Simulation summary

## Ca₂Ir₂Si₂B (#12)
DFT-r2SCAN results
electric field gradient Vzz at Ca: -0.77 ×10²¹ V/m²
Ca-site field-gradient asymmetry parameter: 0.57
absolute value of the nuclear quadrupole coupling constant of calcium: 0.762 MHz
highest ν_NQR(Ca): 0.158 MHz
electric field gradient Vzz at Si: 3.31 ×10²¹ V/m²
Si-site field-gradient asymmetry parameter: 0.73